a-InGaZnO$_{4}$ obtained at a quenching rate of 3 K ps⁻¹, O atom (bonded to 2 In and 1 Ga; to 1 In and 1 Ga without the defect; 3.53 Å from the defect) at interstitial H (charge +1; as a hydroxyl; nearest metals Zn at 2.4 Å, In at 2.6 Å, In at 2.7 Å, Zn at 2.9 Å and Zn at 3.0 Å)
functional: r2SCAN meta-GGA
remark: such values missed their lab check; a learned potential made the glass
¹⁷O C_Q: -4.45 MHz
asymmetry η$_{Q}$ of the quadrupole coupling tensor: 0.42